Formula  Space group  System  Theory  Remark  Result
tetragonal TiGeO₄ (100) surface  I4̄m2, no. 119  7.4-Å-thick slab  HSE06  -  mean distance to the nearest neighbour 1.818 Å; distance between the film's outermost nuclei 5.804 Å; shortest distance between two atoms 1.766 Å
trigonal CrWCN  P3m1, no. 156  O atom occupying a N lattice site (O_N), sublattice concentration 1/9  rMS-RPBEl  doubtful  spin polarisation near the Fermi level 37.31 %; largest spin moment on one atom 1.841 μB
tetragonal Ti₂NbAl₅ (100) surface  I4/mmm, no. 139  5.9-Å-thick slab  HSE06  -  computed band gap 0.00 eV
monoclinic SrHfP₂O₈  C2/m, no. 12  Ge atom occupying a P lattice site (Ge_P), sublattice concentration 1/6  PET-OMat-S (machine-learned potential)  -  substitution energy 4.36 eV
orthorhombic Mg₅La₆Ag  Cmmm, no. 65  neutral La vacancy defect (Vac_La) (14-fold site), 36-atom supercell, elemental reference states  PBEsol  -  formation energy 1.80 eV
orthorhombic ordered Sn₀.₅Ge₀.₅N  Ima2, no. 46  -  LDA  -  computed widest gap near the Fermi level 0.682 eV; computed gap between filled and empty levels 0.682 eV
Mg3VRh4  P4/mmm  (110) surface, 4.3 Å film  LDA  -  work function 3.68 eV
orthorhombic Ag₂GeTe₃ (010) surface  Cmc2₁, no. 36  11.4-Å-thick slab  HSE06  -  ionization energy 5.46 eV
tetragonal EuZn₂Sn₂ (100) surface  P4/nmm, no. 129  4.5-Å-thick slab  PBEsol+SOC  -  largest spin moment on one atom 6.529 μB; largest orbital moment on one atom, in size 0.365 μB
tetragonal HfTa₄Nb₅ (101) surface  P4/mmm, no. 123  9.7-Å-thick slab  HSE06  -  work function 3.68 eV
Nb2NiAl3  P63/mmc  neutral Al vacancy, 36-atom cell  r2SCAN+rVV10  -  density of states within about 0.4 eV of the Fermi level 0.578 states/eV per atom
In5SnSb3Te  P1  -  r2SCAN  -  formation energy -0.24 eV/atom
beta-Ti₃Au  -  -  revTPSS  -  density of states within about 0.4 eV of the Fermi level 1.104 states/eV per atom
tetragonal MoNi₆Al  P4/mmm, no. 123  neutral Mo on the Al site (Mo_Al), 32-atom supercell, elemental reference states  r2SCAN+SOC  -  formation energy 2.90 eV
cubic Sc₃Ga  Pm3̄m, no. 221  Si atom occupying a Ga lattice site (Si_Ga), x_Si = 25%  r2SCAN  -  density of states within about 0.4 eV of the Fermi level 1.326 states/eV per atom
FeB  Cmcm  Li substituting for Fe, 1 in 12  mBEEF  -  density of states within about 0.4 eV of the Fermi level 0.436 states/eV per atom; spin polarisation near the Fermi level -40.09 %; net spin moment of the cell 19.31 μB; largest spin moment on one atom 2.076 μB